Calculated properties

crystal; symmetry; case; theory; remark; result
amorphous InGaZnO4 (cooled at 270 K/ps); -; "H atom (neighbours Zn at 1.63 Å (which has 3 O), Zn at 1.68 Å (4 O); nearest O at 2.56 and 2.79 Å) at an O vacancy holding one H (charge 0; as H on metal; the missing O was bonded to 2 In and 2 Zn; nearest metals Zn at 1.7 Å, Zn at 1.8 Å, Ga at 2.7 Å, In at 2.7 Å and Ga at 3.3 Å)"; r²SCAN; "a learned potential made the glass; it may ionize in a larger cell; this form is never the stable one in HSE06"; Ns↑ − Ns↓ in the atom's PAW sphere 0.003 electrons
ordered AlSb0.5As0.5; P-4m2; P_Al, ordered phase of the alloy, optimal growth conditions for incorporation, chemical potentials of -0.98 eV (P) and -0.48 eV (Al) relative to their elemental references; r2SCAN+rVV10 with HSE06 band edges; "the defect may not keep this charge in a larger cell; not checked against measurements"; ΔEf(q = -1) with the Fermi energy at the VBM 4.65 eV
bilayer of α-In2Se3-type Al2Te3 (fourfold side up) on α-In2Se3-type Al2Te3 (fourfold side down) with its upper layer shifted 5/12 of the cell's long diagonal from AbBcA AbCcA stacking; -; sites lettered from the bottom, anions in capitals, AbBcA BcAaB is at 1/3; r2SCAN+rVV10; not checked against measurements; "energy relative to AbBcA BcAaB stacking 10.99 meV per unit cell; van der Waals gap (distance between facing atomic planes) 3.543 Å"
reaction Co(Me-amd)2* → Co(CH3NC(CH2)NCH3)(Me-amd)* + H* on Si-terminated CoSi2(111) precovered with 8.1 H per nm²; -; 1.49 nm² cell, Me-amd: N,N'-dimethylacetamidinate; r2SCAN+rVV10//rev-vdW-DF2; "the same calculation in rev-vdW-DF2 missed its lab check on clean surfaces' barriers; the layer has a lower arrangement that the search missed; the clean surface was searched harder than the layer; may be bound too weakly, as this method favours another spin"; TS energy shift, covered minus clean surface, gas-referenced 0.98 eV
IrSi; Pnma; S_i, ground-state configuration, 1 Si and 3 Ir around S, matrix Si forced out of lattice positions, S supplied by H2S with loss of H2; r²SCAN; not checked against measurements; "heat of solution without zero-point correction 3.09 eV; zero-point-corrected energy of solution ΔE_sol 3.04 eV"
4H-SiC; -; Sc_Si–Cl_C, 4H polytype, charge +1, spin 1/2, on the quasi-cubic site of C and the quasi-cubic site of Si, about Cs symmetry, nucleus: Sc with 4 C at 2.06 to 2.36 Å and 1 Cl at 2.49 Å, part of the defect, 4.11 Å from the atom with the most spin; r2SCAN on HSE06 geometries; transition-metal guests' couplings missed their lab check; "isotropic ⁴⁵Sc hyperfine coupling constant A_iso 0.64 MHz; b(⁴⁵Sc) (where A∥ = a + 2b) 0.49 MHz"
aqueous cleavage of the Si-O bond of Si(OH)3-OPO(OH)2 (a cluster model of phosphosilicate glass) by F⁻ with NH4⁺; -; 3 extra explicit H2O, [preassociated etchant] = 1 M, associative mechanism; PBE0-D3(BJ)/SMD//B3LYP-D4; this method missed its lab check; "ΔG(separated reactants → reactant complex) at 25 °C -39.1 kJ/mol; Gibbs energy of activation Δ‡G for TS1 measured from the isolated reactants (formation of the Si-F bond, 25 °C) 2.3 kJ/mol; ΔG(INT) vs. separated reactants (adduct, 25 °C) -37.4 kJ/mol; ΔG_TS2 relative to the free reactants (Si-O breaking, T = 25 °C) -26.1 kJ/mol; G_rel of the product complex (25 °C, reference: infinitely separated reactants) -53.8 kJ/mol"
CH3CHCH2(ads) → CH3CHCH(ads) + H(ads) on Al-terminated D023-ZrAl3(110); -; -; harmonic transition-state theory on rev-vdW-DF2; this method missed its lab check on barriers; "log₁₀ of the forward rate constant kf (s⁻¹) at 200 °C 1.4; log₁₀ of the forward rate constant kf (s⁻¹) at 300 °C 3.4; log₁₀ of the forward rate constant kf (s⁻¹) at 400 °C 4.9; log10 of the backward rate constant in site⁻¹ s⁻¹ at 300 °C and unit coverages 2.8; log10 of the reactive uptake coefficient per gas-surface collision at T = 300 °C -6.0"
amorphous InGaO_x (In/Ga = 1/5); -; "O atom (bonded to 3 Ga; to 1 In and 2 Ga without the defect; 2.46 Å from the defect) at an O vacancy with two H 4.0 and 5.8 Å away (charge +2; as one H on metal and a hydroxyl; the missing O was bonded to 3 Ga; the metals nearest to the vacant site are Ga at 2.1 Å, Ga at 2.2 Å, Ga at 2.6 Å, Ga at 2.8 Å and Ga at 3.0 Å)"; r²SCAN; "not checked against measurements; a learned potential made the glass; includes a lasting rearrangement of the glass; without the cell's charged background, about 0.2 eV higher per unit of positive charge; with the core hole its sign may differ"; "initial-state O 1s core-level binding energy shift relative to the O average in the defect-free film 1.02 eV; initial-state chemical shift of the O 1s XPS binding energy from the same atom's defect-free value 0.77 eV"
Ni3Si with an amorphous structure; -; melt-quenched, ferromagnetic initial moments, static lattice; r2SCAN + Kubo-Greenwood on PBEsol geometries; "the same calculation in PBEsol missed its lab check on glasses; one sample is partly crystalline; this functional tends to overestimate metals' moments; a learned potential made the glass"; "residual resistivity of the spin channel parallel to the starting moments 180 micro-ohm cm; ρ_res of the spin channel opposite to the starting moments alone 190 micro-ohm cm"
short-circuited Ru(0001)/wurtzite AlN(0001)/Ru(0001) capacitor; -; 8 cation planes thick, hcp Ru strained to fit the film, abrupt single-domain model, with 1 N added for each outermost cation at its top interface, at the top electrode; PBEsol with a finer k-mesh on r2SCAN+rVV10 geometries; "the same calculation in r2SCAN+rVV10 missed its lab check; includes any change in the interface's bonding"; switching-induced shift of the electron injection barrier (P away from minus toward the electrode) 0.06 eV
hydroxyl-terminated monoclinic HfO2 (-111) (terminal OH: 2.3 nm⁻², bridging OH: 2.3 nm⁻², H2O: 2.3 nm⁻²); -; "surface O atom (bonded to H and Hf, and to Mg of the adsorbate; 0.2 Å below the adsorbate-free surface's top heavy atom) beside the adsorbed product of the step O-H* + MgCp2 → O-Mg(C5H5)* + CpH, coverage = 0.76/nm2"; r2SCAN on r2SCAN+rVV10 geometries; the product may have lower forms; "ground-state Bader charge of O -1.39 e; atoms-in-molecules (AIM) charge on O with the core vacancy present and its charge counted -0.85 e"